dissociative electron attachment to gas-phase PH(NH2) yielding H⁻ and P(NH2) by ωB97M-V//ωB97X-D3(BJ) (remark: not checked against measurements; a structure keeps a stray imaginary mode; a ground state's spin is unsure) => thermochemical threshold Eth(0 K) 2.52 eV
the gas-phase dissociative ionization e⁻ + GeH3(NEtMe) → GeH2(NEtMe)⁺ + H + 2 e⁻ by CCSD(T)//ωB97X-D3(BJ) (remark: not checked against measurements) => thermochemical threshold Eth(0 K) 9.69 eV
the gas-phase dissociative ionization e⁻ + Hf(SiH3)Cl3 → Hf(SiH3)Cl2⁺ + Cl + 2 e⁻ by CCSD(T)//ωB97X-D3(BJ) (remark: not checked against measurements) => thermochemical threshold Eth(0 K) 12.76 eV
electron-attachment-induced dissociation of gaseous PH into H⁻ and a neutral phosphorus atom by B2GP-PLYP-D3(BJ)//ωB97X-D3(BJ) (remark: not checked against measurements) => thermochemical threshold Eth(0 K) 2.48 eV
the gas-phase dissociative ionization e⁻ + ZnHEt → ZnH + C2H5⁺ + 2 e⁻ by B2GP-PLYP-D3(BJ)//ωB97X-D3(BJ) (remark: not checked against measurements) => thermochemical threshold Eth(0 K) 10.90 eV
gas-phase dissociative electron attachment e⁻ + GaEt2Cl → GaEt2 + Cl⁻ by CCSD(T)//ωB97X-D3(BJ) (remark: not checked against measurements) => thermochemical threshold Eth(0 K) 1.22 eV
gas-phase dissociative ionization e⁻ + GeMeEt → GeMe + C2H5⁺ + 2 e⁻ by r²SCAN-D4//ωB97X-D3(BJ) (remark: not checked against measurements) => thermochemical threshold Eth(0 K) 10.62 eV
the gas-phase dissociative electron attachment e⁻ + YCl3(NHMe2) → YCl2(NHMe2) + Cl⁻ by ωB97M-V//ωB97X-D3(BJ) (remark: not checked against measurements) => thermochemical threshold Eth(0 K) 2.21 eV
gas-phase dissociative electron attachment e⁻ + SiCl4(PMe3) → SiCl3(PMe3) + Cl⁻ by B2GP-PLYP-D3(BJ)//ωB97X-D3(BJ) (remark: not checked against measurements) => thermochemical threshold Eth(0 K) 0.63 eV
reaction ReO3Cl(g) + e⁻ → ReO2Cl⁺(g) + O(g) + 2e⁻ by ωB97M-V//ωB97X-D3(BJ) (remark: not checked against measurements) => thermochemical threshold Eth(0 K) 15.60 eV
the gas-phase dissociative electron attachment e⁻ + CF2I → CF2⁻ + I by CCSD(T)//ωB97X-D3(BJ) (remark: not checked against measurements) => thermochemical threshold Eth(0 K) 0.53 eV
gas-phase dissociative electron attachment e⁻ + BMe2(StBu) → BMe2 + StBu⁻ by PBE0-D3(BJ)//ωB97X-D3(BJ) (remark: not checked against measurements) => thermochemical threshold Eth(0 K) 2.49 eV